{"compound": "Si: silicon with 2 Cu and 1 Si added, structure feed73", "method": "r²SCAN", "energy referenced to the starting point [eV]": 0.84}